Computed values

1. gas-phase reaction Ag(allyl) → Ag + allyl: ωB97M-V//ωB97X-D3(BJ) (remark: not checked against measurements) bond dissociation energy at 0 K 1.25 eV
2. a-InGaZnO<sub>4</sub> (cooling rate 3 K/ps), O atom (of a hydroxyl; neighbours Zn at 2.07 Å (which has 4 O), In at 2.22 Å (6 O), In at 2.29 Å (6 O); H at 0.975 Å; 0.97 Å from the defect) at interstitial H (charge -1; as a hydroxyl; nearest metals Zn at 2.3 Å, Zn at 2.5 Å, In at 2.6 Å, In at 2.6 Å and Ga at 3.0 Å): HSE06 ΔSCF on r²SCAN geometries (remark: a learned potential made the glass; it may ionize in a larger cell; metals trap two of the electrons, and in HSE06 such forms are almost never as stable as charge +1; without the cell's charged background, about 0.2 eV higher per unit of positive charge) core-electron binding energy shift ΔCEBE of O 1s from the O mean in the defect-free film 1.97 eV
3. Si:Hf<sub>0.5</sub>Zr<sub>0.5</sub>O<sub>2</sub> in the antipolar Pbca phase, 6.25 cation% Si, Hf<sub>15</sub>Zr<sub>15</sub>Si<sub>2</sub>O<sub>64</sub> SQS supercell, one configuration, matched to the polar phase's (001) plane at -3% biaxial strain, own lowest-energy orientation: LDA (remark: not checked against measurements) shortest edge length of the pseudo-cubic unit cell 4.830 Å, middle pseudocubic lattice parameter 5.070 Å, longest edge of the pseudocubic cell 5.185 Å
4. pyridine adsorbed on amorphous SiO2 with 4.1 Si-CH3 per nm², undissociated, 0.69 molecules/nm²: r²SCAN+rVV10 (remark: one small patch, and a learned potential made the glass) net Bader charge of the adsorbate 0.02 e, adsorption-induced vacuum level shift 0.24 eV
5. one Zr atom replacing one Al atom 2.8 Å under the Al-terminated (100) face of RuAl: RPBE on rescaled rev-vdW-DF2 geometries (remark: the same calculation in rev-vdW-DF2 missed its lab check on pure metals) Zr_Al defect formation energy with chemical potentials from solid Zr and solid Al 0.03 eV, energy of the impurity at this site relative to the same kind of site 5.8 Å deep (negative means more stable here) 0.11 eV
6. unterminated Ru(0001) versus AlN(0001) bearing three NH<sub>2</sub> and one NH<sub>3</sub> per four top-layer Al atoms (one on each atom), initial uptake of bis(ethylcyclopentadienyl)ruthenium after the inhibitor acetic acid (100 Pa; a layer with a one-molecule gap in each cell wherever it stays), gas-phase precursor at a pressure of 10 Pa: transition-state theory on optB88-vdW//r²SCAN+rVV10 (no better than guessing on published processes) (remark: r2SCAN+rVV10 missed its lab check on sticking probabilities; first steps on ideal surfaces, not a film's selectivity; this approach missed its lab check on selectivity; uptake on AlN may be too low; uptake on Ru(0001) is rough) log10 uptake rate on Ru(0001) minus log10 uptake rate on AlN at 150 °C 23.2, log10 uptake rate on Ru(0001) minus log10 uptake rate on AlN at 250 °C 18.6, log10 uptake rate on Ru(0001) minus log10 uptake rate on AlN at 350 °C 15.5
7. amorphous In-Ga-Zn-O (In:Ga:Zn = 1:1:2), Zn atom (bonded to 4 O; 3.90 Å from the defect) at an O vacancy holding two H (charge +2; as one H on metal and a hydroxyl; the missing O was bonded to 1 In, 1 Ga and 2 Zn; nearest metals In at 2.0 Å, Zn at 2.2 Å, Zn at 2.4 Å, Ga at 2.6 Å and Zn at 3.5 Å): r2SCAN (remark: not checked against measurements; a learned potential made the glass; includes a lasting rearrangement of the glass; without the cell's charged background, about 0.2 eV higher per unit of positive charge; with the core hole its sign may differ) ΔE<sub>B</sub>(Zn 1s, initial state) with respect to the pristine-film Zn average -0.20 eV, Zn 1s binding energy shift in the initial-state approximation, relative to the same atom without the defect 0.13 eV
8. fluorinated monoclinic HfO<sub>2</sub>(-111) surface with 18.3 F atoms per nm², one impact of a neutral 5 eV Cl atom, incidence along the surface normal, impact parameter 1.14 Å with respect to F at height 1.0 Å and 1.30 Å with respect to Hf at depth 0.5 Å, surface temperature 0 K, depth counted downward from the top host atom: r²SCAN molecular dynamics (remark: one trajectory, not a mean) distance from the projectile to the nearest atom at 1.3 fs 3.26 Å, distance from the projectile to the nearest atom at 13.3 fs 2.68 Å, distance from the projectile to the nearest atom at 25.4 fs 2.14 Å, distance from the projectile to the nearest atom at 36.8 fs 1.88 Å, distance from the projectile to the nearest atom at 39 fs 1.88 Å, distance from the projectile to the nearest atom at 60.8 fs 2.34 Å
9. Ti2N (space group P42/mnm), Mn migration by the vacancy mechanism, on Ti's site, paired with a vacancy of Ti: r2SCAN magnetic moment of Mn in the lowest-energy state 3.02 Bohr magnetons, defect-induced volume change upon relaxation, lowest-energy state -4.8 Å^3, shortest Mn-N distance in the lowest-energy state 2.02 Å
10. SiICH<sub>3</sub> adspecies on the Si termination of C54 TiSi<sub>2</sub>(111): optB88-vdW//rev-vdW-DF2 (remark: the same calculation in rev-vdW-DF2 missed its lab check) formation energy (gas-phase reference states: CH<sub>4</sub>, SiH<sub>4</sub>, HI, H<sub>2</sub>) -1.17 eV
11. formation of C* and O* from CO* on Mo(110) already covered by 7.1 CO per nm², 1.12 nm² surface supercell: optB88-vdW//rev-vdW-DF2 (remark: the same calculation in rev-vdW-DF2 missed its lab check on clean surfaces' barriers; the layer rearranges into a higher form than its reference, and a lower one may exist; the barrier may be too high, as the path starts above the reactants' lowest state) reverse activation energy relative to the separately adsorbed products 2.85 eV
12. ionizing electron–BH<sub>2</sub>(OH) collision producing BH<sub>2</sub> + OH⁺ + 2e in the gas phase: PBE0-D3(BJ)//ωB97X-D3(BJ) (remark: not checked against measurements) thermodynamic energy threshold E<sub>thr</sub> at 0 K 19.30 eV